Computed values

r2SCAN gives the (11-20) surface of hexagonal CaPd5 (space group P6/mmm) a surface energy γ of 1.42 J/m^2.

r2SCAN gives the (111) surface of cubic Ta4Ir2N (space group Fd-3m) a surface energy γ of 2.61 J/m^2.